Compound & Space group & Functional & Elastic constant C33 [GPa] & Elastic constant C44 [GPa] & Poisson's ratio (Hill average) & Vickers hardness (empirical estimate) [GPa] & Longitudinal speed of sound in a polycrystal [km/s] & Transverse speed of sound in a polycrystal [km/s] \\
\hline
Al$_{6}$NP$_{4}$As & No. 156 & DFT (PBEsol) & 188.7 & 38.14 & 0.319 & 5.622 & 7.173 & 3.700 \\